Simulation summary

Within r²SCAN, Sn2Ge3C (space group #44) is found to have an enthalpy of formation of 0.44 eV/atom.
Within HSE06+D3(BJ), a sheet of W2S3Te (space group #12) (1 monolayer) (remark: doubtful: it includes the strain energy of another functional's geometry) is found to have an enthalpy of formation of -0.58 eV/atom.